Calculated properties

Q: What does DFT-r2SCAN give for RhAu3Cu4 (I4/mmm)?
A: The lowest optical phonon at the zone centre (negative if imaginary) is 76.57 cm⁻¹.

Task: estimate the DFT-PBEsol result for La3Au3AsP2H3 (R3).
Answer: elastic constant C33 111.5 GPa, elastic constant C44 58.30 GPa, Poisson's ratio (Hill average) 0.267, longitudinal speed of sound in a polycrystal 4.203 km/s, transverse speed of sound in a polycrystal 2.371 km/s and elastic Debye temperature 303.1 K

Task: estimate the DFT (LDA) result for HfIrSn (Pnma) (remark: doubtful: it includes the strain energy of another functional's geometry).
Answer: formation energy -0.56 eV/atom

Q: What does PET-OMat-S (machine-learned potential) give for V4Ru8Ga3Si (Pmmm) (-1% uniaxial strain along [010])?
A: The energy relative to the unstrained cell is 1.103 meV/atom and the uniaxial stress, positive in tension is -2.621 GPa.